Calculated properties

1. La2CoTiAsN3 (space group No. 129): r²SCAN shear modulus 72 GPa, Young's modulus 181 GPa
2. Sn2SiO6 (space group No. 18): r²SCAN formation energy -2.20 eV/atom
3. MgZnGeO3 (space group No. 2): r²SCAN formation energy -1.88 eV/atom
4. Ta5VBi2 (space group No. 140): r²SCAN+rVV10 magnetic moment 0.00 μB/atom
5. Ni7Fe22O40 (space group No. 5): r²SCAN+U formation energy -1.61 eV/atom
6. TiWC2 (space group P63/mmc): r²SCAN shear modulus 247.4 GPa, Young's modulus 594 GPa
7. arsenolamprite (arsenic): r²SCAN+rVV10 bulk modulus 32 GPa [experimental value: As (R-3m): bulk modulus = 63.1 GPa (298 K)]
8. ReSi18N30H11 (space group No. 1): r²SCAN shear modulus 84 GPa, Young's modulus 202 GPa